Simulation summary

Ga3SbAs2 (I222) / r2SCAN+rVV10 / volumetric mass density: 5.46 g/cm3 / E_compound − E_competing phases: 19 meV/atom / cohesive energy E_c: 3.35 eV atom⁻¹
MgFeGa (I4/mmm, tetragonal) / r2SCAN / volumetric mass density: 4.89 g/cm3 / E_compound − E_competing phases: 226 meV/atom / cohesive energy E_c: 2.99 eV atom⁻¹ / total DOS at the Fermi energy: 0.39 per eV per atom
Cu2CoSe3 (P63/mmc) / r2SCAN+rVV10 / volumetric mass density: 6.57 g/cm3 / E_compound − E_competing phases: 58 meV/atom / cohesive energy E_c: 3.79 eV atom⁻¹ / total DOS at the Fermi energy: 0.31 per eV per atom
MoSeF₇ (P2₁, monoclinic) / r2SCAN+U+rVV10 / volumetric mass density: 3.81 g/cm3 / E_compound − E_competing phases: 26 meV/atom
Ti₂GeO₅ (P2₁/c, monoclinic) / r2SCAN+U / volumetric mass density: 4.32 g/cm3 / E_compound − E_competing phases: 34 meV/atom
Sr₃LaScN₄ (P1̄, triclinic) / r2SCAN / volumetric mass density: 4.77 g/cm3 / E_compound − E_competing phases: 44 meV/atom / cohesive energy E_c: 4.77 eV atom⁻¹
Ni₂SiO₅ (P1̄, triclinic) / r2SCAN+U / volumetric mass density: 4.83 g/cm3 / E_compound − E_competing phases: 108 meV/atom
CoGaSe3 (Cmc21) / r2SCAN+rVV10 / volumetric mass density: 5.99 g/cm3 / E_compound − E_competing phases: 74 meV/atom / cohesive energy E_c: 3.68 eV atom⁻¹
TiRuTeO₇ (C2, monoclinic) / r2SCAN+rVV10 / volumetric mass density: 5.98 g/cm3 / E_compound − E_competing phases: 18 meV/atom / cohesive energy E_c: 5.18 eV atom⁻¹
NiW₂O₆ (P1, triclinic) / r2SCAN+U / volumetric mass density: 8.25 g/cm3 / E_compound − E_competing phases: 129 meV/atom
CdBeO₂ (Pbca, orthorhombic) / r2SCAN / volumetric mass density: 6.31 g/cm3 / E_compound − E_competing phases: 147 meV/atom / cohesive energy E_c: 4.61 eV atom⁻¹
Li₃MoO₄(OH) (P1̄, triclinic) / r2SCAN / volumetric mass density: 3.62 g/cm3 / E_compound − E_competing phases: 37 meV/atom / cohesive energy E_c: 4.77 eV atom⁻¹